DFT results

fluorine substituting for oxygen in amorphous indium zinc oxide with In:Zn = 1:2, mean over sites
functional: DFT-r2SCAN
remark: a learned potential made the glass; not checked against measurements; some of the neutral vacancies are shallow in r2SCAN, and may ionise in a larger cell
Fermi level, counted upwards from the conduction band minimum, at which the ion takes two electrons and parts into a neutral O vacancy and a distant ion (charge +1): 0.87 eV

polar orthorhombic (Pca21) Hf0.5Zr0.5O2 with Lu on 6.25% of the cation sites and compensating vacancies on 1.56% of the O sites, clamped to the polar phase's (111) plane at +2% biaxial strain, in its own lowest orientation, one quasi-random Hf15Zr15Lu2O63 cell
functional: DFT-PBEsol
remark: not checked against measurements
smallest pseudocubic lattice constant: 5.086 Å
second-longest pseudocubic lattice parameter: 5.114 Å
long-axis lattice parameter of the pseudocubic cell: 5.288 Å